compound  case  functional  remark  bond dissociation energy (BDE) at 0 K [eV]
gas-phase dissociation acnac → CH3CCHC(O)CH3 + NMe  parent molecule: the neutral radical of the 4-methylamino-3-penten-2-onato ligand  r²SCAN-D4//ωB97X-D3(BJ)  not checked against measurements  3.86
removal of one iodine atom from an isolated IrI2 molecule to leave IrI  -  CCSD(T)//ωB97X-D3(BJ)  not checked against measurements; includes a large, rough spin-orbit shift  2.77
Ru(CO)3(NH3) → Ru(CO)3 + NH3 (gas phase)  -  r²SCAN-D4//ωB97X-D3(BJ)  not checked against measurements  1.49
gas-phase dissociation AsMe3 → AsMe2 + CH3  -  ωB97M-V//ωB97X-D3(BJ)  not checked against measurements  2.74
the gas-phase dissociation SnO(OH)2 → Sn(OH)2 + O  -  B2GP-PLYP-D3(BJ)//ωB97X-D3(BJ)  not checked against measurements  2.37
gas-phase dissociation SbCl2(SMe) → SbCl(SMe) + Cl  -  CCSD(T)//ωB97X-D3(BJ)  not checked against measurements  3.38
gas-phase dissociation ZnPh2 → ZnPh + Ph  -  PBE0-D3(BJ)//ωB97X-D3(BJ)  not checked against measurements  3.41
removal of one oxygen atom from an isolated PdO2 molecule to leave PdO  -  r²SCAN-D4//ωB97X-D3(BJ)  not checked against measurements; a ground state's spin is unsure  3.27